Compound & Space group & System & Method & Remark & Result & expt. \\
\hline
As$_4$GeMgSiZn & I-4 & - & PBEsol+D3(BJ) & - & directional harmonic mean hole mass ⟨1/m$_h$*⟩⁻¹ 0.180 m0 & - \\
Ga$_2$LaO$_6$Y & R32 & - & LDA & - & directional harmonic mean hole mass ⟨1/m$_h$*⟩⁻¹ 1.552 m0; frequency of the highest optical mode at Γ in the computed cell 725.9 1/cm & - \\
BaS$_4$SrTl$_4$ & P2/m & - & rVV10 & - & directional harmonic mean hole mass ⟨1/m$_h$*⟩⁻¹ 0.373 m0; isotropic shear modulus μ (Hill approximation) 16.22 GPa; Young's modulus (Voigt–Reuss–Hill average) 41.21 GPa; frequency of the highest optical mode at Γ in the computed cell 230.9 1/cm; mixing enthalpy with respect to R-3m BaTl$_2$S$_2$ and R-3m SrTl$_2$S$_2$ 3.975 meV/atom; VRH Poisson's ratio 0.270 & - \\
AgAl$_2$CuS$_4$ & I-42m & - & HLE16 & - & directional harmonic mean hole mass ⟨1/m$_h$*⟩⁻¹ 0.980 m0 & - \\
AsBa$_2$BiH$_2$Mg$_2$ & P2$_1$/m & - & r²SCAN & doubtful & directional harmonic mean hole mass ⟨1/m$_h$*⟩⁻¹ 0.490 m0 & - \\
BaPbMgF6 & Cmcm & - & r²SCAN & - & directional harmonic mean hole mass ⟨1/m$_h$*⟩⁻¹ 2.006 m0 & - \\
Mg2MnCl6 & C2/m & - & rVV10 & doubtful & directional harmonic mean hole mass ⟨1/m$_h$*⟩⁻¹ 1.553 m0 & - \\
F$_2$Rb$_6$STe & Fm-3m & - & mBJ & - & directional harmonic mean hole mass ⟨1/m$_h$*⟩⁻¹ 2.117 m0 & - \\
Ca3InN3 & Cmcm & - & r2SCAN+rVV10 & - & directional harmonic mean hole mass ⟨1/m$_h$*⟩⁻¹ 0.401 m0 & - \\
Br$_2$Pb$_3$SeTe & P-1 & - & LDA & doubtful & directional harmonic mean hole mass ⟨1/m$_h$*⟩⁻¹ 0.438 m0 & - \\
RhTeBr & R3m & - & GGA-PBEsol & doubtful & directional harmonic mean hole mass ⟨1/m$_h$*⟩⁻¹ 1.525 m0 & - \\
Ac$_4$Cu$_4$O$_4$SSe$_3$ & I4mm & - & GGA-PBEsol & - & directional harmonic mean hole mass ⟨1/m$_h$*⟩⁻¹ 0.533 m0; mixing enthalpy with respect to P4/nmm AcCuOS and P4/nmm AcCuOSe -1.076 meV/atom & - \\
AcNaPo$_2$ & R-3m & - & optPBE-vdW & - & directional harmonic mean hole mass ⟨1/m$_h$*⟩⁻¹ 0.746 m0 & - \\
SbScSe$_3$ & R3m & - & LDA & - & directional harmonic mean hole mass ⟨1/m$_h$*⟩⁻¹ 0.637 m0; isotropic shear modulus μ (Hill approximation) 27.25 GPa; Young's modulus (Voigt–Reuss–Hill average) 67.63 GPa; C$_{11}$ 98.64 GPa; C$_{12}$ 29.49 GPa & - \\
Po$_3$Ra & P4/mbm & - & GGA-PBEsol & - & directional harmonic mean hole mass ⟨1/m$_h$*⟩⁻¹ 0.345 m0; isotropic shear modulus μ (Hill approximation) 19.26 GPa; Young's modulus (Voigt–Reuss–Hill average) 48.13 GPa; C$_{11}$ 42.11 GPa; C$_{12}$ 25.04 GPa & - \\
O$_6$Sb$_2$Sr & C2/m & - & AK13 & doubtful & directional harmonic mean hole mass ⟨1/m$_h$*⟩⁻¹ 4.121 m0 & - \\
CaMg$_2$S$_3$ & Immm & - & r²SCAN & - & directional harmonic mean hole mass ⟨1/m$_h$*⟩⁻¹ 0.572 m0 & - \\
GaSBr & Pmn21 & - & r2SCAN+D3(BJ) & doubtful & directional harmonic mean hole mass ⟨1/m$_h$*⟩⁻¹ 1.218 m0 & - \\
AsCdPSn & I2$_1$2$_1$2$_1$ & - & HSE06 & - & directional harmonic mean hole mass ⟨1/m$_h$*⟩⁻¹ 0.121 m0 & - \\
H$_4$Li$_4$OS$_3$ & Pm & - & AK13 & - & directional harmonic mean hole mass ⟨1/m$_h$*⟩⁻¹ 1.654 m0 & - \\
Li$_5$NaO$_6$ & R32 & - & r²SCAN & - & directional harmonic mean hole mass ⟨1/m$_h$*⟩⁻¹ 1.987 m0 & - \\
In5Ga3Te2Se6 & Cm & - & r2SCAN+D3(BJ) & - & directional harmonic mean hole mass ⟨1/m$_h$*⟩⁻¹ 0.251 m0 & - \\
GeP$_2$Zn & C2 & - & HSE06 & - & directional harmonic mean hole mass ⟨1/m$_h$*⟩⁻¹ 0.220 m0; isotropic shear modulus μ (Hill approximation) 53.78 GPa; Young's modulus (Voigt–Reuss–Hill average) 132.8 GPa; VRH Poisson's ratio 0.235; speed of sound (longitudinal, polycrystalline) 6.128 km s⁻¹; polycrystalline shear wave velocity 3.606 km s⁻¹ & GeP2Zn (I-42d): hole mass = 0.5 m_e (260 to 430 K, transport) \\
Ge$_2$MgO$_8$Zn$_3$ & R-3m & - & vdW-DF-C09 & - & directional harmonic mean hole mass ⟨1/m$_h$*⟩⁻¹ 1.201 m0; mixing enthalpy with respect to Fd-3m Mg$_2$GeO$_4$ and Fd-3m Zn$_2$GeO$_4$ -3.943 meV/atom & - \\
Al$_3$AsN$_2$ & Cmc2$_1$ & - & HSE06 & - & directional harmonic mean hole mass ⟨1/m$_h$*⟩⁻¹ 0.867 m0 & - \\
AgCl$_6$Rb$_2$Rh & P-3m1 & - & LDA & - & directional harmonic mean hole mass ⟨1/m$_h$*⟩⁻¹ 2.203 m0 & - \\
Al$_2$Mg$_2$Se$_3$Te$_2$ & P-3m1 & nanosheet, 2 layers & r2SCAN+D3(BJ) & - & directional harmonic mean hole mass ⟨1/m$_h$*⟩⁻¹ 0.582 m0 & - \\
1T-HfS2 & P-3m1 & sheet, 2 layers & LDA & - & directional harmonic mean hole mass ⟨1/m$_h$*⟩⁻¹ 0.241 m0 & - \\
Al$_2$As$_3$In & Cmc2$_1$ & - & HSE06 & - & directional harmonic mean hole mass ⟨1/m$_h$*⟩⁻¹ 0.259 m0; isotropic shear modulus μ (Hill approximation) 38.20 GPa; Young's modulus (Voigt–Reuss–Hill average) 96.89 GPa; mixing enthalpy with respect to P63mc InAs and P63mc AlAs -0.160 meV/atom; VRH Poisson's ratio 0.268; empirically predicted hardness H$_V$ 5.768 GPa & - \\
BeGeLi$_2$Se$_4$ & I-4 & - & GGA-PBEsol & - & directional harmonic mean hole mass ⟨1/m$_h$*⟩⁻¹ 0.444 m0; isotropic shear modulus μ (Hill approximation) 17.99 GPa; Young's modulus (Voigt–Reuss–Hill average) 47.23 GPa; C$_{11}$ 63.25 GPa; C$_{12}$ 26.28 GPa; C$_{13}$ 37.01 GPa & - \\
Cl$_5$Cs$_2$Ni & I4mm & - & r2SCAN+rVV10 & - & directional harmonic mean hole mass ⟨1/m$_h$*⟩⁻¹ 1.663 m0; largest local magnetic moment (spin contribution) 0.851 Bohr magnetons & - \\
CaMgP$_4$Si$_2$ & I-4 & - & LDA & - & directional harmonic mean hole mass ⟨1/m$_h$*⟩⁻¹ 0.484 m0 & - \\